Calculated properties

HSE06 on r²SCAN geometries run on β-Ga₂O₃ (C2/m) with 5.56% I occupancy of the O sublattice (N_I = 3.2×10²¹ cm⁻³), periodic array of neutral dopants, site beside 3 Ga (1 of them tetrahedral), at the undoped r2SCAN lattice, no spin-orbit coupling (remark: not checked against measurements) finished: Fermi level above the conduction band edge (undoped host with as many electrons in jellium) = 2.039 eV
LAK on r²SCAN geometries run on Te-doped GaP (F-43m, 3.9×10²⁰ cm⁻³, 1.56% of P sites substituted), periodic array of neutral dopants, at the undoped r2SCAN lattice, no spin-orbit coupling (remark: not checked against measurements) finished: Fermi level above the conduction band edge (undoped host with as many electrons in rigid bands) = 0.138 eV, density of states at the Fermi level (undoped host with as many electrons in rigid bands) = 4.5e+21 per eV per cm³
TASK on r²SCAN geometries run on MgZnO2 (Pmc21) with Nb on 6.25% of the Zn sites (1.3×10²¹ cm⁻³), ordered alloy, periodic array of neutral dopants, at the undoped r2SCAN lattice, no spin-orbit coupling (remark: not checked against measurements) finished: Fermi level above the conduction band edge (undoped host with as many electrons in rigid bands) = 1.021 eV, density of states at the Fermi level (undoped host with as many electrons in rigid bands) = 2.3e+21 per eV per cm³
HSE06 on r²SCAN geometries run on Se-doped GaSb (F-43m, 6.25% of Sb sites substituted, 1.1×10²¹ cm⁻³), periodic array of neutral dopants, at the undoped r2SCAN+rVV10 lattice, no spin-orbit coupling (remark: not checked against measurements) finished: Fermi level above the conduction band edge (undoped host with as many electrons in rigid bands) = 0.633 eV, density of states at the Fermi level (undoped host with as many electrons in rigid bands) = 6.3e+21 per eV per cm³
LAK on r²SCAN geometries run on anatase TiO₂ (I41/amd) with Sb at 1.56% of the Ti positions and a dopant density of 4.6 × 10²⁰ /cm³, periodic array of neutral dopants, at the undoped r2SCAN lattice, no spin-orbit coupling (remark: not checked against measurements) finished: Fermi level above the conduction band edge (undoped host with as many electrons in jellium) = 0.206 eV
r²SCAN run on Br-doped ZnTe (F-43m, 6.25% of Te sites substituted, 1.1×10²¹ cm⁻³), periodic array of neutral dopants, at the undoped r2SCAN+rVV10 lattice, no spin-orbit coupling (remark: not checked against measurements; the band is ill-defined at some k-points; the Fermi level is uncertain; the sampled k-points may miss some valleys) finished: Fermi level above the conduction band edge = 0.732 eV
HSE06 on r²SCAN geometries run on P-doped InGaZnO₄ (R3m, 11.1% of Ga sites substituted, 1.4×10²¹ cm⁻³), crystal with Ga and Zn in separate layers, periodic array of neutral dopants, at the undoped r2SCAN lattice, site symmetry m, no spin-orbit coupling (remark: not checked against measurements; another form is close in energy, and other methods may prefer it) finished: Fermi level above the conduction band edge (undoped host with as many electrons in jellium) = 2.001 eV
TASK on r²SCAN geometries run on wurtzite CdS (P63mc) with Al on 2.78% of the Cd sites (5.5×10²⁰ cm⁻³), periodic array of neutral dopants, at the undoped r2SCAN+rVV10 lattice, no spin-orbit coupling (remark: not checked against measurements) finished: Fermi level above the conduction band edge (undoped host with as many electrons in rigid bands) = 0.822 eV, density of states at the Fermi level (undoped host with as many electrons in rigid bands) = 1.3e+21 per eV per cm³
r²SCAN run on Ti_Zn-doped Zn₂SnO₄ (P₄₁₂₂) at 6.25% site fraction, 1.5×10²¹ Ti/cm³, periodic array of neutral dopants, site beside 6 O, at the undoped r2SCAN lattice, site symmetry 2, no spin-orbit coupling (remark: not checked against measurements) finished: Fermi level above the conduction band edge (undoped host with as many electrons in rigid bands) = 1.380 eV, density of states at the Fermi level (undoped host with as many electrons in rigid bands) = 2.2e+21 per eV per cm³
TASK on r²SCAN geometries run on GaAlAs2 (P-4m2) with S on 6.25% of the As sites (1.4×10²¹ cm⁻³), ordered alloy, periodic array of neutral dopants, at the undoped r2SCAN lattice, no spin-orbit coupling (remark: not checked against measurements; the sampled k-points may miss some valleys) finished: Fermi level above the conduction band edge = 0.548 eV
LAK on r²SCAN geometries run on S-doped GaP (F-43m, 3.9×10²⁰ cm⁻³, 1.56% of P sites substituted), periodic array of neutral dopants, at the undoped r2SCAN lattice, no spin-orbit coupling (remark: not checked against measurements) finished: Fermi level above the conduction band edge (undoped host with as many electrons in rigid bands) = 0.138 eV, density of states at the Fermi level (undoped host with as many electrons in rigid bands) = 4.5e+21 per eV per cm³
r²SCAN run on AlAs (F-43m) with Se on 1.56% of the As sites (3.4×10²⁰ cm⁻³), periodic array of neutral dopants, at the undoped r2SCAN lattice, no spin-orbit coupling (remark: not checked against measurements) finished: Fermi level above the conduction band edge = 0.213 eV